Q: What does PBE give for TiVO4 in I-4m2?
A: The atomic volume is 11.4 A^3/atom.

Q: What does PBE give for InGaSb2 in P3m1?
A: The atomic volume is 33.3 A^3/atom.